When the zirconium manganese oxide ZrMn₂O₆ [P3̄1m] (at 5 gigapascals) is calculated with r2SCAN0 (remark: not the ground state), the largest on-site spin moment is 2.916 Bohr magnetons.
When the cobalt platinum oxide CoPt₃O₆ [Cmmm] (at 8 gigapascals) is calculated with PBEsol (remark: not the ground state), the largest on-site spin moment is 2.519 Bohr magnetons.
When Na₂MoOBr₅ [I4mm] is calculated with PBEsol+SOC (remark: not the ground state), the largest on-site spin moment is 0.834 Bohr magnetons and the maximum absolute m_orb over all atomic sites is 0.015 Bohr magnetons.
We ran LDA on intermetallic TiNiIrSn [I4̄m2] and found that its largest on-site spin moment is 0.000 Bohr magnetons.